Calculated properties

formula & space group & method & unscreened Drude ħω_p [eV] & lowest of the three principal unscreened plasma energies [eV] & ħω of the lowest plasmon [eV] & quasi-static Q_LSPR (−ε_1/ε_2) at 633 nm & solar absorptivity of the opaque material [%] & VLT (10 nm film) [%] \\
\hline
Sc3AuZn8 & R3m & r²SCAN & 2.98 & 2.70 & 13.30 & 0.39 & 37 & 27 \\